Computed values

NbTaN<sub>2</sub> (P-6) (at the lattice parameters of TaWN<sub>2</sub>) was studied in PBEsol, where its resistivity at 300 K equals 15.5 μΩ cm. Within r²SCAN, Au<sub>2</sub>Mo<sub>3</sub>Ti<sub>3</sub> (R32) (remark: doubtful) is found to have a resistivity at 300 K of 221.5 μΩ cm. Within r²SCAN, Al<sub>8</sub>Zr<sub>3</sub>Y (P3m1) is found to have a resistivity at 300 K of 32.2 μΩ cm. Within PBEsol, Sc3PdAg2 (P4/mmm) is found to have a resistivity at 300 K of 22.1 μΩ cm. AlNbZrC (P-3m1) was studied in r²SCAN, where its resistivity at 300 K equals 38.8 μΩ cm. CaYSe2 (R-3m) was studied in PBEsol, where its resistivity at 300 K equals 24.9 μΩ cm. Within PBEsol, InPdZr<sub>6</sub> (Pm-3) is found to have a resistivity at 300 K of 73.6 μΩ cm. IrMo (Amm2) was studied in r²SCAN, where its resistivity at 300 K equals 34.5 μΩ cm. MgNi2Ga (P4/mmm) was studied in PBEsol, where its resistivity at 300 K equals 8.1 μΩ cm. Within r²SCAN, InZr<sub>2</sub>S (R3m) is found to have a resistivity at 300 K of 47.6 μΩ cm. Within r²SCAN, LaRu2In2B (P4/mmm) is found to have a resistivity at 300 K of 36.5 μΩ cm. Within PBEsol, CuSbTe (Pmn2<sub>1</sub>) is found to have a resistivity at 300 K of 31.0 μΩ cm.